Simulation summary

## BaRh2In5 in Immm, no. 71
v2-sregTM results
density of electronic states g(E) within roughly 0.2 eV on either side of the Fermi level: 0.516 states/eV per atom

## RhPtNi2(110) surface in P4mm, no. 99, 5.7 Å film
vdW-DF2 results
density of electronic states g(E) within roughly 0.2 eV on either side of the Fermi level: 1.794 states/eV per atom
DOS spin polarization near EF: -17.56 %
maximum site-projected spin moment: 0.635 μ_B